Calculated properties

Q: What does r²SCAN give for NbRh2Zn (Fm-3m)?
A: The density is 10.32 g/cm³, the cohesive energy is 5.24 eV/atom and the states at Fermi level is 0.72 per eV per atom.

Task: estimate the r²SCAN result for Ra2SrWO6 (C2/m).
Answer: density 8.30 g/cm³ and cohesive energy 5.92 eV/atom

Task: estimate the r2SCAN+rVV10 result for KLi2As (Pmmn).
Answer: density 2.32 g/cm³, energy above competing phases -13 meV/atom and cohesive energy 2.52 eV/atom

Task: estimate the GGA-PBE result for LuCoAl2 (Cmcm).
Answer: density 7.03 g/cm³, cohesive energy 4.55 eV/atom and states at Fermi level 0.72 per eV per atom

Q: What does GGA-PBE give for YOS (I4/mmm)?
A: The density is 4.21 g/cm³, the energy above competing phases is 91 meV/atom and the cohesive energy is 6.03 eV/atom.

Q: What does r²SCAN give for Mg2SbN3 (Cm)?
A: The density is 4.26 g/cm³, the energy above competing phases is 62 meV/atom and the cohesive energy is 3.86 eV/atom.

Task: estimate the r2SCAN+U result for Mn2SbO6 (P4_2/mnm).
Answer: density 5.76 g/cm³, energy above competing phases 8 meV/atom and states at Fermi level 0.10 per eV per atom

Task: estimate the r2SCAN+rVV10 result for KNa2BP2 (I4/mmm).
Answer: density 1.73 g/cm³, energy above competing phases 35 meV/atom and cohesive energy 3.23 eV/atom

Q: What does GGA-PBE give for LuTa3B5 (Cmcm)?
A: The density is 12.76 g/cm³, the energy above competing phases is 15 meV/atom, the cohesive energy is 7.41 eV/atom and the states at Fermi level is 0.20 per eV per atom.

Task: estimate the rev-vdW-DF2 result for Li2ThSe3 (R-3).
Answer: density 5.58 g/cm³ and energy above competing phases 66 meV/atom

Task: estimate the r2SCAN+rVV10 result for Eu2IF3 (P63/mmc).
Answer: density 6.97 g/cm³, energy above competing phases 22 meV/atom and cohesive energy 5.07 eV/atom

Task: estimate the r2SCAN+U result for MnV2O7 (P2_1/c).
Answer: density 3.05 g/cm³ and energy above competing phases 25 meV/atom